DFT results

Crystal	Space group	Case	Method	Remark	Result
amorphous SiO2 film surface with an areal OH density of 4.1/nm²	-	reaction O-H* + HfCl4 → O-HfCl3* + HCl at a full inhibitor layer of butyl(dimethylamino)dimethylsilane (bound by SiMe2(nBu)(NMe2) + H* → SiC6H15* + C2H7N; 2.1 per nm²), less one molecule per cell,, 10 Pa gas pressure, 1.45 nm² cell	transition-state theory on r2SCAN+rVV10	not checked against measurements; one patch of a glass that a learned potential made; the slab has a lower form; with estimated vibrations	log10 of the net rate per site in s⁻¹ at 150 °C, for this reaction in the absence of competing ones 3.7; log10 of the net rate per site in s⁻¹ at 250 °C, for this reaction in the absence of competing ones 3.0; log10 of the net rate per site in s⁻¹ at 350 °C, for this reaction in the absence of competing ones 2.4
Ir	Fm-3m	substitutional Pt (Ir site) at the 1/2⟨110⟩ dislocation of 60° character, b = 1/2⟨110⟩, line direction ⟨110⟩, slip plane (111), defect spacing of 8.1 Å along the line	DFT-PBEsol	-	Pt nearest-neighbour distance at the dislocation core 2.64 Å; Löwdin Q(Pt), core site 0.25 e; separation between the most favourable binding site and the centre of the dislocation core 4.2 Å; excess Voronoi volume of its most stable site in the clean dislocation core 8.2 %
an isolated pair of neutral Be and Ta atoms	-	lowest electronic state found, relative to the separate atoms	scalar-relativistic MP2	not checked against measurements	interaction energy at a separation of 0.15 Å 8659.3 eV; interaction energy at a separation of 0.2 Å 4771.6 eV; interaction energy at a separation of 0.25 Å 2889.2 eV; interaction energy at a separation of 0.3 Å 1881.3 eV; interaction energy at a separation of 0.35 Å 1281.2 eV; interaction energy at a separation of 0.4 Å 895.1 eV
am-InGaZnO4 with a surface OH concentration of 6.9 per nm²	-	surface Ga atom (bonded to 4 O, and to O of the adsorbate; 2.4 Å below the adsorbate-free surface's top heavy atom) beside intact adsorbed acetic acid, coverage 0.86 × 10¹⁴ cm⁻²	PBEsol ΔSCF on r2SCAN+rVV10 geometries	its lab check passed, but had no case like this; one small patch, and a learned potential made the glass; the surface is metastable, as it has a lower form; its calibration, in a metal, may not carry over	binding energy Eb of the gallium 2p3/2 level with respect to the vacuum level of the surface without adsorbates (calibrated to one measured line) 1122.09 eV
amorphous In-Ga-Zn oxide (In:Ga:Zn = 3:2:1)	-	O atom (of a hydroxyl; neighbours Zn at 2.05 Å (which has 5 O), In at 2.16 Å (6 O), In at 2.63 Å (6 O); H at 0.975 Å; 0.97 Å from the defect) at interstitial H (charge +1; as a hydroxyl; nearest metals Zn at 2.4 Å, Ga at 2.5 Å, In at 2.6 Å, In at 2.9 Å and Ga at 3.0 Å)	DFT-r2SCAN	such values missed their lab check; a learned potential made the glass	¹⁷O NMR quadrupolar coupling parameter C_Q -5.68 MHz; quadrupole asymmetry parameter η 0.81
TiN (100), bare	-	reaction [C4H10O3Si]H* + MoO2Cl2 → [C4H10O3Si]MoOCl2(OH)* at a full inhibitor layer of butyltrihydroxysilane (bound by Si(nBu)(OH)3 → SiC4H11O3* + ½ H2; 5.6 per nm²), less one molecule per cell,, A = 1.78 nm² per cell	r2SCAN+rVV10	-	shorter reacting H-O distance at the transition state 1.20 Å; longer of the two H-O distances involved in the reaction at the transition state 1.23 Å; transition-state Mo–O distance (reacting atoms) 2.19 Å
hydroxylated monoclinic HfO2(-111), with 2.3 terminal OH and 2.3 bridging OH per nm²	-	C atom (in C5H9O2; bonded to 3 H and C; one of 3 alike) of reacted tBuCOOH (split into C5H9O2 (on Hf) and H (on O)), coverage 0.76 per nm²	PBEsol ΔSCF on r2SCAN+rVV10 geometries	not checked against measurements; other products may be lower	core-level C 1s binding-energy shift (relative to C bonded to 3 H and C in gaseous tBuCOOH) -0.49 eV
Cu	Fm-3m	Ge on Cu's site	DFT-PBEsol	this method missed its lab check	elastic dipole P, with Pij = P δij (positive for expansion of the host) 3.7 eV
bare Ru(0001)	-	reaction Si(OH)(OtBu)3 → Si(OtBu)3* + OH* (Si(OH)(OtBu)3 = tris(tert-butoxy)(hydroxy)silane), 1.01 nm² cell	rev-vdW-DF2//r2SCAN+rVV10	not checked against measurements	annealed-surface reaction energy, separated reactants to adsorbed products -1.57 eV
SiCl2I2 adsorbed on Si-terminated MnP-type RhSi(011) (axes b < a < c)	-	-	optB88-vdW//rev-vdW-DF2	the same calculation in rev-vdW-DF2 missed its lab check on binding energies	G_ads (harmonic), 10 Pa, 200 °C 0.36 eV; G_ads (harmonic), 10 Pa, 300 °C 0.61 eV; G_ads (harmonic), 10 Pa, 400 °C 0.87 eV
cluster of 4 Mo atoms on Mo(110)	-	most stable isomer lying flat on the surface	r2SCAN+rVV10	-	minimum Mo-Mo interatomic distance in the cluster 2.55 Å; d_min(Mo_surf) 2.52 Å; qB(cluster) -0.29 e; net spin magnetization of the cluster by Hirshfeld partitioning 0.0 μB; adhesion energy of the cluster to the support, without cluster relaxation energy (positive = attractive) 14.57 eV
ordinary oxygen site in the vicinity of the interface of amorphous SiO2 on amorphous InGaZnO4	-	0.8 Å into the amorphous InGaZnO4 from interface 1, total charge +1, reaction: O-H → H on another O, sought towards the channel's middle	DFT-r2SCAN	one path at one site in one model; may include a change elsewhere in the stack; only H's modes are counted, with one too many at the saddle; not checked against measurements	ZPE(TS) − ZPE(initial state), H isotope -0.069 eV; zero-point energy of the transition state minus that of the reactant state, with deuterium -0.049 eV; zero-point energy correction to the reverse barrier for hydrogen -0.087 eV; zero-point vibrational energy correction to the reverse activation barrier, deuterium isotope -0.062 eV; ΔE_ZPE (reaction, H) 0.019 eV; ZPE(final state) − ZPE(initial state), D isotope 0.013 eV
Ru/a-TaN/Ru junction with an approximately 15 Å film of melt-quenched TaN between hcp Ru(0001) slabs	-	small samples, N = 3, lowest-energy one taken, film stack named from the bottom layer upward, close-packed directions parallel	LAK + Landauer transport	the same calculation in r2SCAN missed its lab check on sharp joins of pure metals; a learned potential made the glass	AR 9.29 fΩ m²; average electron reflection coefficient 94.0 %; area-normalized Landauer conductance 0.1012 ×10¹⁵ S/m²
diamond cubic Si	Fd-3m	Zn_Si, charge -1, spin 1/2, about Cs symmetry, nucleus: Si with 4 Si at 2.35 to 2.36 Å, 5.98 Å from the atom with the most spin	DFT-HSE06	-	integrated spin magnetization in the atom's Voronoi volume 0.023 electrons; site-projected net spin of s character (PAW sphere) 0.001 electrons; p contribution to the site's PAW-sphere spin magnetisation 0.010 electrons; Nd↑ − Nd↓ in the atom's PAW sphere 0.001 electrons
face-centered cubic Rh	-	substitutional vanadium impurity	RPBE	the same calculation in PBEsol missed its lab check	relaxation volume ΔV_rel -1.0 Å³; dE_f/dε for biaxial strain in the (111) plane, tension positive 22 meV/%; strain derivative of the defect formation energy under uniaxial tension along [100] 6 meV/%
3R-MoS2	R3m	As on Mo's site	DD-RSH-CAM	-	nearest-neighbour As–S distance, charge state 0 2.41 Å; off-center displacement of As (charge state 0) 0.04 Å; nearest-neighbour As–S distance, charge state -1 2.41 Å; off-center displacement of As (charge state -1) 0.04 Å